{"compound": "CdS", "space_group": "P63mc", "system": "wurtzite structure, in tension along [10-10], other stresses relaxed", "method": "r2SCAN meta-GGA", "distance between the Cd-S neighbours that the load stretches most (at 0% tensile strain) [Å]": 2.543, "distance between the Cd-S neighbours that the load stretches most (at 1% tensile strain) [Å]": 2.547, "distance between the Cd-S neighbours that the load stretches most (at 2.5% tensile strain) [Å]": 2.555, "distance between the Cd-S neighbours that the load stretches most (at 5% tensile strain) [Å]": 2.569, "distance between the Cd-S neighbours that the load stretches most (at 7.5% tensile strain) [Å]": 2.588, "distance between the Cd-S neighbours that the load stretches most (at 10% tensile strain) [Å]": 2.611}
{"compound": "net deposition reaction 5 Ti(CH3CH(CH3)O)4(gas) + 3 SiH3N(CH3)2(gas) = Ti5Si3(solid) + 20 CH3C(CH3)O(gas) + 3 CH3NCH2(gas) + 16 H2(gas)", "method": "ωB97M-V with measured sublimation enthalpies and rev-vdW-DF2's formation energy of the solid", "remark": "this method missed its lab check", "reaction enthalpy at 298 K [eV]": 27.64}
{"compound": "amorphous In-Ga-Zn-O (In:Ga:Zn = 1:2:1)", "system": "O atom (bonded to 2 Ga and 1 Zn at 1.83 to 1.92 Å), quenched, defect-free, sample ID 5", "method": "HSE06 on r2SCAN geometries", "remark": "such values missed their lab check; a learned potential made the glass", "quadrupole coupling C_Q of ¹⁷O [MHz]": -4.37}
{"compound": "reaction MoO2(acac)2* → MoO2(CH3C(O)CC(CH3)O)(acac)* + H* on Mo(110) precovered with 24.0 B per nm²", "system": "1.75 nm² cell, acac: acetylacetonate", "method": "harmonic transition-state theory on rev-vdW-DF2", "remark": "this method missed its lab check on clean surfaces' barriers; a ligand has nearly left the adsorbed molecule; the barrier may be too high, as the path starts above the reactants' lowest state; the search may have missed a lower arrangement of the layer; may be too fast, as any rise to the separated fragments isn't counted", "log10 of the forward rate constant in s⁻¹ (200 °C)": -4.3, "log10 of the forward rate constant in s⁻¹ (300 °C)": -1.3, "log10 of the forward rate constant in s⁻¹ (400 °C)": 0.9}
{"compound": "LuCu2", "space_group": "Imma", "method": "r2SCAN+SOC + Boltzmann transport", "remark": "the same calculation in r2SCAN missed its lab check", "phonon-limited resistivity at 673 K (along a) [μΩ cm]": 31.3, "phonon-limited resistivity at 673 K (along b) [μΩ cm]": 51.3, "phonon-limited resistivity at 673 K (along c) [μΩ cm]": 66.6, "phonon-limited resistivity at 673 K (averaged over directions) [μΩ cm]": 45.1}
{"compound": "hafnium (Hf)", "space_group": "P6_3/mmc", "system": "Ir substituting for Hf at the I2 intrinsic stacking fault on (0001)", "method": "r2SCAN meta-GGA", "remark": "this method missed its lab check; a lower structure may be missing", "change in the fault energy per 1% of sites (estimated for a dilute random solution) [mJ/m²]": -12.4}
{"compound": "reduced-density amorphous InGaZnO4 (ρ = 4.75 g cm⁻³)", "system": "Ga atom (neighbours O at 1.85, 1.86, 1.86 and 1.88 Å; nearest metal Zn at 2.82 Å; 1.75 Å from the defect) at an O vacancy with one H 3.6 Å away (charge 0; as H on metal; the missing O was bonded to 1 In, 2 Ga and 1 Zn; the metals nearest to the vacant site are Ga at 1.8 Å, Zn at 2.7 Å, Ga at 3.0 Å, Ga at 3.4 Å and Ga at 3.7 Å)", "method": "HSE06 on r2SCAN geometries", "remark": "a learned potential made the glass; this form is never the stable one in HSE06", "net s spin on the atom (in its PAW sphere) [electrons]": 0.002, "net p spin on the atom (in its PAW sphere) [electrons]": 0.002, "net d spin on the atom (in its PAW sphere) [electrons]": 0.001}
{"compound": "a Ga dangling bond (backed by three N) near the interface of SiO2 on the polar faces of Al0.25Ga0.75N", "system": "0.6 Å into the Al0.25Ga0.75N from interface 1, the metal face, (0001), of Al0.25Ga0.75N against SiO2, total charge 0, reaction: among the atoms of Ga• + H2S, a step that breaks Ga-O and S-H and forms Al-S, Ga-O and O-H", "method": "LC-ωPBE", "remark": "one path at one site in one model; a more direct path may be much lower; more than one step, with one saddle converged; not checked against measurements", "energy of the transition state relative to the neutral dangling bond alone and H2S in the gas [eV]": 1.06}
{"compound": "clean bixbyite In2O3(111)", "system": "reaction InCl3* + CO(g) → InCl3(CO)* at a top In atom (originally bonded to 5 O), A = 1.78 nm² per surface cell", "method": "rev-vdW-DF2//r2SCAN+rVV10", "remark": "not checked against measurements; a state may be metastable; the last uptake includes an O atom's return to its site", "reaction energy of the ligand's uptake [eV]": -0.04}
{"compound": "B1 magnesia", "system": "substitutional Rh on the Mg site (RhMg), net magnetization 0 μB (q = +1), 1 μB (q = 0)", "method": "DD-r2SCAN", "transition level above valence band (+1/0) [eV]": 4.58, "transition level below conduction band (+1/0) [eV]": 4.05}
{"compound": "SrTiO3 in the amorphous state", "system": "reaction Sr-O + NH3 → Sr-NH2 + H-O of one molecule with one Sr-O bond, via the lowest-energy TS located among the bonds studied", "method": "r2SCAN on r2SCAN+rVV10 geometries", "remark": "barely checked against measurements; a learned potential made the glass; probably about 0.2 eV too low, to judge by coupled cluster on molecules; the search is unsure in glasses with a metal; the attacked bond doesn't fully break", "activation barrier (from the molecule's lowest state beside the bond) [eV]": 0.54}
{"compound": "ordered Mg0.5Zn0.5Se", "space_group": "P-4m2", "system": "substitutional Ti on the Zn site (TiZn), atomically ordered alloy", "method": "HSE06 hybrid DFT", "remark": "this method missed its lab check", "highest stable charge [e]": 2, "lowest stable charge [e]": 0.00}
{"compound": "second intermediate in the aqueous cleavage of the Si-Si bond of SiH(OH)-Si on an edge of a ten-atom cage cut from silicon and capped with H, as on a (100) face (a cluster model of silicon) by HF2⁻ with NH4⁺", "system": "3 further explicit waters, etchant at 1 mol/L, its parts already together, associative path; at this point: with the bond broken and a new group on the center", "method": "B3LYP-D4/C-PCM", "Si-Si distance (bond to the leaving group) [Å]": 4.228, "Si-F distance (new bond) [Å]": 1.635, "angle between the new bond and the bond to the leaving group [degrees]": 103}
{"compound": "RuTi", "space_group": "Pm-3m", "system": "Mg migration by the vacancy mechanism, on Ru's site, paired with a vacancy of Ru", "method": "RPBE on r2SCAN geometries", "remark": "not checked against measurements", "solute-vacancy binding energy (positive if they attract) [eV]": 0.06}
{"compound": "first transition state in the aqueous cleavage of the Zr-O bond of Zr(OH)3-OSi(OH)3 (a cluster model of a silicate of Zr) by F⁻", "system": "3 further explicit waters, etchant at 1 mol/L, a path on which the metal first binds the new group; at this point: Zr-F forms and Zr-O breaks", "method": "B3LYP-D4/C-PCM", "Zr-O distance (bond to the leaving group) [Å]": 2.055, "magnitude of the imaginary frequency [cm-1]": 51, "Zr-F distance (forming bond) [Å]": 2.768, "angle between the forming bond and the bond to the leaving group [degrees]": 75}
{"compound": "an O dangling bond (backed by one Hf) with Cl in place of the O near the interface of amorphous HfO2 on monolayer WS2", "system": "2.0 Å into the amorphous HfO2 from interface 1", "method": "HSE06+D3(BJ)", "remark": "one site in one model", "net spin moment (charge state 0) [μB]": 0.00, "length of the Cl atom's shortest bond, to Hf (charge state 0) [Å]": 2.378, "intrinsic atomic orbital (IAO) charge of the Cl atom (charge state 0) [e]": -0.39}
{"compound": "[Y(C3H3O4)(H2O)7]²⁺ complex in water", "system": "square antiprismatic, singlet, ligand bound by 1 carboxyl O, protonated at carboxyl O; ligand, in any protonation state: malonate", "method": "B3LYP-D4/C-PCM with no outer waters", "bond length from Y to the ligand's carboxyl O [Å]": 2.306, "shortest bond length from Y to water [Å]": 2.386, "longest bond length from Y to water [Å]": 2.426}
{"compound": "TiO2:V (anatase, 4 V in place of Ti plus 1 vacant Ti site per 16 f.u.)", "system": "lowest-energy config. found, stress = 0, SG C2, ideal anatase axes, a ≤ b, single domain, const. strain, T = 0 K", "method": "DFT-LDA", "remark": "the same calculation in r2SCAN+rVV10 missed its lab check; the cell is polar, so this may be a frozen ferroelectric's response", "mean static permittivity": 66.0, "static permittivity along a": 87.0, "static permittivity along b": 87.0, "static permittivity along c": 24.0}
{"compound": "non-crystalline In-Zn oxide of metal composition In:Zn = 1:5", "system": "In atom (bonded to 6 O at 2.08 to 2.52 Å), quenched, defect-free, sample ID 5", "method": "HSE06 on r2SCAN geometries", "remark": "such values missed their lab check, which had only other elements; a learned potential made the glass", "quadrupole coupling C_Q of ¹¹⁵In [MHz]": -196}
{"compound": "4H-silicon carbide", "system": "Al–Si complex (AlSi–SiC), 4H polytype, charge 0, spin 1/2, on the quasi-cubic site of C and the quasi-cubic site of Si, about C3v symmetry, nucleus: C with 4 Si at 1.92 to 1.93 Å, 4.9 Å from the atom with the most spin", "method": "r2SCAN on HSE06 geometries", "net spin on the atom (in its Voronoi cell) [electrons]": 0.002}
{"compound": "Ga2O3 in the amorphous state", "system": "Ga atom (bonded to 4 O; 3.85 Å from the defect) at an O vacancy (charge 0; the missing O was bonded to 4 Ga; nearest metals Ga at 2.0 Å, Ga at 2.1 Å, Ga at 2.3 Å, Ga at 2.3 Å and Ga at 3.1 Å)", "method": "LAK on r2SCAN geometries", "remark": "such values missed their lab check; a learned potential made the glass", "quadrupole coupling C_Q of ⁷¹Ga [MHz]": 18.9}
{"compound": "zinc-blende indium(III) antimonide", "system": "Ag interstitial (Ag_i), optimal growth conditions for doping, Ag at 0 eV on a chemical-potential scale where the pure element is 0", "method": "r2SCAN+rVV10 with HSE06 band edges", "remark": "an unsure finite-size correction; a lower state may be missing; not checked against measurements", "formation energy with Fermi level at valence band top (charge +1) [eV]": 0.58, "formation energy with Fermi level in mid gap [eV]": 0.76}
{"compound": "aqueous NH2O⁻ cleavage of the Si-As bond of the SiH2(OH)-AsH2 cluster, a model of arsenic-doped silicon", "system": "3 additional explicit H₂O, etchant at 1 mol L⁻¹, associative reaction path", "method": "LC-ωPBE-D3(BJ)/SMD//B3LYP-D4", "remark": "this method missed its lab check; in ωB97M-V/SMD it lies below a neighboring minimum, so is no barrier from that side", "Gibbs energy of the second transition state relative to the separated reactants (Si-As breaks, 25 °C) [kJ/mol]": -2.5}
{"compound": "HfF4(100) with one added HfF4 unit", "system": "reaction Hf* + CO(g) → Hf(CO)* at the added Hf atom (originally bonded to 6 F), 1.52 nm² cell", "method": "HSE06-D3(BJ)//r2SCAN+rVV10", "remark": "not checked against measurements", "reaction energy of the ligand's uptake [eV]": -0.52}